Calculated properties

Task: estimate the r2SCAN result for NiPtFe (Amm2).
Answer: density of states within about 0.2 eV of the Fermi level 0.656 states/eV per atom, spin polarisation near the Fermi level -53.93 % and largest spin moment on one atom 3.170 μB

Task: estimate the r2SCAN result for Bi2Cd4O (I4/mmm).
Answer: density of states within about 0.2 eV of the Fermi level 0.262 states/eV per atom